At the PBEsol, with HSE06's band energies level, chalcopyrite copper aluminum ditelluride shows an acoustic-phonon contribution to the hole resistivity, to the nearest 5% of 5 %, a momentum scattering time of holes of 97 fs, a c-axis hole mobility (tetragonal, trigonal or hexagonal crystal) of 380 cm²/(V s), a hole mobility along the highest-mobility axis (full matrix elements) of 380 cm²/(V s), an absolute value of the Seebeck coefficient S at p = 10¹⁸ cm⁻³ (p-type, same model) of 390 uV/K and a density of states effective mass m*d of holes from HSE06 bands of 0.51 mₑ.
According to r2SCAN, ZnIn2SnAs4 (I-42m) has a calculated minimum direct band gap of 0.17 eV and a calculated fundamental gap including spin–orbit effects of 0.07 eV.
At the r2SCAN level, orthorhombic Ca2InPN4 (Pmn21, orthorhombic) shows a volume per atom of 14.3 Å³ per atom.
At the Boltzmann equation in r²SCAN level, α-zinc phosphate (C2/c, monoclinic) shows a r2SCAN BTE coherent share of κ_lat at 300 K of 13.42 %, a κL anisotropy (max/min) at 300 K from the r²SCAN phonon BTE of 1.58, a lattice contribution to the thermal conductivity along the least conducting axis at 300 K, calculated by solving the BTE with the r²SCAN functional of 1.66 W/m·K, a ⟨Γ/ω⟩ (phonon BTE, r2SCAN, 300 K) of 2.94 %, an average lattice thermal conductivity at 300 K from the Boltzmann transport equation with r2SCAN of 2.27 W/m·K and an average lattice thermal conductivity at 300 K for a grain size of 20 nm (r2SCAN) of 1.29 W/m·K.
At the r2SCAN level, trigonal intermetallic Ag2Au7 (P-31m, trigonal) shows a formation energy of -0.04 eV per atom.
According to r2SCAN, tetragonal BaSiP2 (I-42d, tetragonal) (temperature: 300) has a r2SCAN-BTE phonon thermal conductivity at 300 K, maximised over all directions of 3.30 W/m·K, a κL (avg., isotopically pure, 300 K, r2SCAN-BTE) of 2.88 W/m·K, a four-phonon scattering rate of heat-carrying phonons normalized to their total rate at 300 K (Boltzmann equation, r2SCAN functional) of 10.5 %, a MFP below which phonons contribute 50% of κ_lat at 300 K (r²SCAN, BTE) of 49.5 nm, an aa component of the lattice thermal conductivity tensor at 300 K (BTE with r2SCAN force constants) of 3.30 W/m·K and a phonon thermal conductivity along b at 300 K from r²SCAN Boltzmann transport calculations of 3.30 W/m·K.
At the r2SCAN level, TaIr2 (Cmcm) shows a calculated VBM–CBM gap of 0.00 eV.
At the r2SCAN level, Er3Tl (Pnma) (remark: 4f moments left out) shows a max. atomic moment of 0.23 Bohr magnetons, a magnetic polarization J of 0.18 T, an abs((N_↑ − N_↓)/(N_↑ + N_↓)) at EF of 47 % and a magnetic energy difference ΔE = E_other − EFM (lowest-energy other order) of 15 meV per magnetic atom.